{"formula": "Hf₂VFeAl₂", "sg": "Amm2", "xc": "r2SCAN", "E_form [eV/atom]": -0.34}
{"formula": "Ca₂H₃Br", "sg": "P3̄m1", "xc": "r2SCAN", "E_form [eV/atom]": -1.09}
{"formula": "Mn₂FeGe₅", "sg": "P4̄n2", "xc": "r2SCAN", "E_form [eV/atom]": 0.07}
{"formula": "GeSi2O6", "sg": "C2", "xc": "r2SCAN", "E_form [eV/atom]": -2.59}
{"formula": "Bi₁₅PtV₁₆O₆₄", "sg": "I4̄m2", "xc": "r2SCAN", "E_form [eV/atom]": -2.06}
{"formula": "Ag₂HgGeTe₃S", "sg": "Cm", "xc": "r²SCAN+rVV10", "E_form [eV/atom]": -0.12}
{"formula": "Mn₁₆PdCr₇O₃₂", "sg": "P1", "xc": "HSE06", "E_form [eV/atom]": -2.03}
{"formula": "SrGaSnH", "sg": "P3m1", "xc": "r²SCAN+rVV10", "E_form [eV/atom]": -0.58}
{"formula": "Li15Mg4Ge", "sg": "P4/mmm", "xc": "r²SCAN+rVV10", "E_form [eV/atom]": -0.08}
{"formula": "CuZn₂GaSe₄", "sg": "I4̄", "xc": "HSE06", "E_form [eV/atom]": -0.75}
{"formula": "PdPS", "sg": "Pbcn", "xc": "HSE06+D3", "E_form [eV/atom]": -0.56}
{"formula": "Mg2PtGe2", "sg": "C2/m", "xc": "r2SCAN", "E_form [eV/atom]": -0.48}
{"formula": "BaSb2F12", "sg": "P-1", "xc": "r²SCAN+rVV10", "E_form [eV/atom]": -2.94}
{"formula": "Bi3GeS6", "sg": "Cmc21", "xc": "r²SCAN+rVV10", "E_form [eV/atom]": -0.33}
{"formula": "AgGe2Te3", "sg": "Immm", "xc": "r²SCAN+rVV10", "E_form [eV/atom]": -0.04}
{"formula": "AgCd₂AlTe₄", "sg": "I4̄2m", "xc": "r2SCAN", "E_form [eV/atom]": -0.50}
{"formula": "bilayer ruthenate Ca₃Ru₂O₇", "xc": "r²SCAN+U", "E_form [eV/atom]": -2.24}
{"formula": "Ni₂SbSe₂", "sg": "P6₃/mmc", "xc": "r²SCAN+rVV10", "E_form [eV/atom]": -0.32}
{"formula": "MgBe₂P₂", "sg": "P3̄m1", "xc": "HSE06", "E_form [eV/atom]": -0.57}
{"formula": "Y3Ni19B10", "sg": "C2/m", "xc": "r2SCAN", "E_form [eV/atom]": -0.43}
{"formula": "Y₁₁Al₂₀MoO₄₈", "sg": "F222", "xc": "r2SCAN", "E_form [eV/atom]": -3.48}
{"formula": "CaMnCl4", "sg": "P2/c", "xc": "r²SCAN+U+rVV10", "E_form [eV/atom]": -2.17}
{"formula": "MgPtIn", "sg": "F4̄3m", "xc": "r2SCAN", "E_form [eV/atom]": -0.69}
{"formula": "Li7AgMg48Sc8O64", "sg": "I4/mmm", "xc": "r2SCAN", "E_form [eV/atom]": -3.00}
{"formula": "Nb3GaC2", "sg": "P63/mmc", "xc": "r2SCAN", "E_form [eV/atom]": -0.64}
{"formula": "triple perovskite Ba₃CoNb₂O₉", "xc": "r²SCAN+U", "E_form [eV/atom]": -3.06}
{"formula": "Gd2Fe17C3", "sg": "R-3m", "xc": "r2SCAN", "E_form [eV/atom]": -0.05}
{"formula": "La2Mo2O7", "sg": "Pnnm", "xc": "r²SCAN+U", "E_form [eV/atom]": -2.85}
{"formula": "SrCu16Hg7Ge8S32", "sg": "Cm", "xc": "r²SCANh", "E_form [eV/atom]": -0.47}
{"formula": "InSb₂S₄I", "sg": "C2/m", "xc": "r²SCAN+rVV10", "E_form [eV/atom]": -0.46}
{"formula": "RbCaBr₃", "sg": "Pnma", "xc": "r²SCAN+rVV10", "E_form [eV/atom]": -2.22}
{"formula": "Pd₂CuH₂", "sg": "I4/mmm", "xc": "r2SCAN", "E_form [eV/atom]": -0.06}